Computed values

r2SCAN+D3(BJ)-ATM predicts that a neutral yttrium-site vacancy (V_{Y}) in YB (space group R3̄m, No. 166) (28-atom cell, B-rich) has a defect formation energy of 1.83 eV. MACE-MPA-0 (machine-learned potential) predicts that neutral tantalum on the aluminum site (Ta_{Al}) (next to 6 Al and 6 Ta) in TiTaAlC (space group P6̄m2, No. 187) (32-atom cell, from the pure elements) has a defect formation energy of 1.01 eV. PBEsol gives neutral zinc on the cobalt site (Zn_{Co}) (next to 4 Co and 6 Zn) in CaCo₅Zn₇ (space group C2, No. 5) (26-atom cell, from the pure elements) a defect formation energy of -0.35 eV. r2SCAN predicts that a neutral Fe vacancy in Sr3FeN3 (space group P63/m) (28-atom cell, from the pure elements) (remark: doubtful) has a defect formation energy of 4.41 eV. vdW-DF-cx predicts that neutral germanium on the tin site (Ge_{Sn}) (next to 1 Si and 3 Sn) in Sn₃Ge₇Si₂ (space group P3m1, No. 156) (36-atom cell, from the pure elements) (remark: doubtful: it includes the strain energy of another functional's geometry) has a defect formation energy of -0.45 eV. PBEsol predicts that a neutral nitrogen interstitial (Nᵢ) in Ni₈Al (space group I4/mmm, No. 139) (27-atom cell, Ni-rich) has a defect formation energy of 0.77 eV. N12 gives neutral sulfur on the selenium site (S_{Se}) (site 1 of 5) in In₄Ga₄S₃Se₅ (space group P3m1, No. 156) (48-atom cell, from the pure elements) (remark: doubtful: it includes the strain energy of another functional's geometry) a defect formation energy of -0.14 eV. PBEsol predicts that a neutral antimony-site vacancy (V_{Sb}) in Ni₃Sb (space group Pm3̄n, No. 223) (32-atom cell, Sb-rich) has a defect formation energy of 3.99 eV. vdW-DF3-opt2 predicts that a neutral mercury-site vacancy (V_{Hg}) (site 1 of 2) in Cd₂HgTe₃ (space group P3m1, No. 156) (36-atom cell, from the pure elements) (remark: doubtful: it includes the strain energy of another functional's geometry) has a defect formation energy of 1.40 eV. r2SCAN predicts that neutral indium on the lutetium site (In_{Lu}) in Ba₂LuInSe₅ (space group P2₁, No. 4) (36-atom cell, from the pure elements) has a defect formation energy of 3.81 eV. r2SCAN gives a neutral copper interstitial (Cuᵢ) in InGa₆AlN₈ (space group F4̄3m, No. 216) (32-atom cell, from the pure elements) a defect formation energy of 4.97 eV. HSE06 gives a neutral gold-site vacancy (V_{Au}) (6-fold site) in La₃Au₈In₃ (space group C2/m, No. 12) (28-atom cell, from the pure elements) (remark: doubtful: it includes the strain energy of another functional's geometry) a defect formation energy of 0.98 eV. PET-MAD-S 1.6 (machine-learned potential) predicts that a neutral barium-site vacancy (V_{Ba}) in BaSrBiF₂ (space group I4mm, No. 107) (25-atom cell, from the pure elements) has a defect formation energy of 3.83 eV. r2SCAN gives a neutral oxygen-site vacancy (V_{O}) in Ba₃SbO₆ (space group R3̄, No. 148) (30-atom cell, from the pure elements) a defect formation energy of -0.97 eV. HSE06 predicts that a neutral platinum self-interstitial (Ptᵢ) in SrZr₂Pt₂ (space group I4/mmm, No. 139) (25-atom cell, from the pure elements) (remark: doubtful: it includes the strain energy of another functional's geometry) has a defect formation energy of -0.80 eV. PET-OMat-S (machine-learned potential) predicts that a neutral Os vacancy in Sr2OsH6 (space group Fm-3m) (72-atom cell, from the pure elements) has a defect formation energy of 3.56 eV. r2SCAN+D3(BJ) predicts that a neutral aluminum-site vacancy (V_{Al}) (site 1 of 3) in ScGa₄Al₃N₈ (space group Cm, No. 8) (32-atom cell, from the pure elements) (remark: doubtful: the cell, or its vacuum, may be too small for this result) has a defect formation energy of 9.06 eV. PET-OMat-S+D3(BJ) (machine-learned potential) gives a neutral sulfur-site vacancy (V_{S}) (4-fold site) in U₂PdS₄ (space group Fdd2, No. 43) (28-atom cell, from the pure elements) a defect formation energy of 3.92 eV. vdW-DF3-opt2 predicts that a neutral Ti vacancy in Ti3Pd4 (space group R-3) (28-atom cell, Pd-rich) (remark: doubtful: it includes the strain energy of another functional's geometry) has a defect formation energy of 0.32 eV. LDA gives a neutral magnesium-site vacancy (V_{Mg}) (next to 2 Al and 10 Mg) in Mg₁₄CuAl (space group P6̄m2, No. 187) (48-atom cell, from the pure elements) (remark: doubtful: it includes the strain energy of another functional's geometry) a defect formation energy of 1.04 eV. PBEsol predicts that neutral selenium on the sulfur site (Se_{S}) (site 1 of 2) in Y₈PtSe₃S₄ (space group R3̄m, No. 166) (64-atom cell, from the pure elements) has a defect formation energy of 0.45 eV. r2SCAN gives a neutral Si interstitial in SnSi4 (space group Cm) (30-atom cell, Sn-rich) a defect formation energy of 3.24 eV. r2SCAN predicts that neutral palladium on the zinc site (Pd_{Zn}) in MgPd₂Zn (space group P4/mmm, No. 123) (32-atom cell, from the pure elements) has a defect formation energy of 0.81 eV. r2SCAN predicts that neutral tellurium on the vanadium site (Te_{V}) in V₂Te₃ (space group R3̄c, No. 167) (30-atom cell, Te-rich) (remark: doubtful) has a defect formation energy of 1.49 eV. r2SCAN predicts that a neutral lanthanum self-interstitial (Laᵢ) in SrLaAg₂Ge₂ (space group P3̄m1, No. 164) (24-atom cell, from the pure elements) (remark: doubtful: it includes the strain energy of another functional's geometry) has a defect formation energy of 1.12 eV. PBEsol gives a neutral tin self-interstitial (Snᵢ) in Zr₆PdSn₂ (space group P31m, No. 157) (27-atom cell, from the pure elements) a defect formation energy of 1.30 eV. PBEsol gives a neutral yttrium-site vacancy (V_{Y}) in La₃Y₃ScSe₈ (space group R3̄m, No. 166) (30-atom cell, from the pure elements) (remark: doubtful) a defect formation energy of 2.27 eV. PBEsol predicts that a neutral Ba vacancy (10-fold site) in Ba3VO5 (space group I4/mcm) (36-atom cell, from the pure elements) has a defect formation energy of 1.79 eV. vdW-DF-C09 predicts that a neutral Zn vacancy (site 7 of 7) in Zn7Se5Te2 (space group R3m) (42-atom cell, from the pure elements) (remark: doubtful: it includes the strain energy of another functional's geometry) has a defect formation energy of 2.84 eV. PBEsol predicts that a neutral La vacancy (11-fold site) in La2CoGe2 (space group C2/m) (30-atom cell, from the pure elements) has a defect formation energy of 4.25 eV. r2SCAN+D3(BJ) gives a neutral silver self-interstitial (Agᵢ) in KAgRuF₆ (space group P312, No. 149) (27-atom cell, from the pure elements) (remark: doubtful: it includes the strain energy of another functional's geometry) a defect formation energy of 0.80 eV. SOGGA11 gives a neutral Co-on-Fe antisite in FeCoPt2 (space group I4/mmm) (32-atom cell, from the pure elements) (remark: doubtful: it includes the strain energy of another functional's geometry) a defect formation energy of 0.41 eV.